First-principles data

We ran LDA on r2SCAN+rVV10 geometries on an MFM capacitor at V = 0 (film: Pca21 Hf0.5Zr0.5O2 (111), both electrodes: Ru (0001)) (6 cation planes thick, ordered alloy, hcp Ru strained to fit the film, abrupt single-domain model, polarization counted from cubic fluorite, with Al in place of all the outermost cations and 1/2 O removed for each outermost cation at its top interface, polarized away from the top interface) (remark: not checked against measurements) and found that its out-of-plane electric field in the film (negative if it opposes the polarization) is 0.3 MV/cm.
We ran r2SCAN+rVV10 on a shorted capacitor of tetragonal (P42/nmc) Hf0.5Zr0.5O2 (100) between W(110) electrodes (8 cation planes thick, ordered alloy, clamped to the polar phase's lattice, pseudocubic indices, fourfold axis in the plane along the polar phase's long axis, bcc W strained to fit the film, abrupt single-domain model) (remark: not checked against measurements) and found that its out-of-plane electric field in the film (magnitude) is 0.1 MV/cm.